Calculated properties

clean (2 × 1) Si(001) surface, band of the antisymmetric Si-H stretch of SiH2 bonded to two Si (one mode per cell) at the reacting site after the step SiH2(g) → SiH2* (at the two atoms of one dimer (bare Si and bare Si)), computational cell 2.4 nm² in area
functional: PBEsol
remark: the product may have lower forms
mean length of the stretching bonds: 1.499 Å

OH-terminated α-cristobalite SiO2(101) with 4.9 single Si-OH groups per nm², band of the antisymmetric C-H stretch of CH3 bonded to N (the lower in wavenumber of 2 such; 5 modes per cell) at the reacting site before the step O-Hf(C5H5)(NMe2)2* → O-HfH(C5H5)(NMe2)* + MeN=CH2 (earlier: HfCp(NMe2)3 binds at O-H and loses NMe2 as HNMe2), computational cell 1.6 nm² in area
functional: r2SCAN+rVV10
mean length of the stretching bonds: 1.100 Å
Cartesian force constant between the bond's two atoms (along the bond): 27.9 eV/Å²

AlN(0001), with NH2 on three in four of the top Al atoms and NH3 on the rest, band of the N-H stretch of hydrogen-bonded NH3 bonded to Al (the higher in wavenumber of 2 such; 3 modes per cell), 1.0 nm² cell
functional: rev-vdW-DF2
remark: the slab has an unscreened polarization field
mean length of the stretching bonds: 1.040 Å

(0001) surface of β-Si3N4 bearing 6.0 NH2 and 6.0 NH per square nanometer, band of the antisymmetric N-H stretch of weakly hydrogen-bonded NH2 bonded to Si (one mode per cell) at the reacting site after the step N-H* + SiMe3Cl → N-SiMe3* + HCl, computational cell 1.5 nm² in area
functional: r2SCAN+rVV10
remark: the product may have lower forms
mean length of the stretching bonds: 1.010 Å
Cartesian force constant between the bond's two atoms (along the bond): 42.2 eV/Å²
hydrogen-bond length from H to N: 2.20 Å

hydroxylated monoclinic HfO2(-111) with terminal and bridging OH densities of 2.3 and 2.3 nm⁻² respectively, band of the O-H stretch of OH bonded to Hf (one mode per cell) at the reacting site after the step Mo(CO)6 → Mo(CO)5* + CO, computational cell 1.3 nm² in area
functional: PBEsol
remark: the product may have lower forms
mean length of the stretching bonds: 0.973 Å

hydroxylated (0001) surface of α-Al2O3 at a bridging OH coverage of 15.3 nm⁻², band of the Al-O stretch of OH bonded to two Al (2 modes per cell) at the reacting site before the step O-H* + O-MoF5* → (O)2MoF4* + HF (earlier: MoF6 binds at O-H and loses F as HF), computational cell 1.4 nm² in area
functional: r2SCAN+rVV10
mean length of the stretching bonds: 1.801 Å
Cartesian force constant between the bond's two atoms (along the bond): 12.0 eV/Å²

2×1-reconstructed (100) face of germanium with each row consisting of identically oriented OH–Ge–Ge–H dimers, band of the O-H stretch of OH bonded to Ge (4 modes per cell), computational cell 1.3 nm² in area
functional: rev-vdW-DF2
mean length of the stretching bonds: 0.976 Å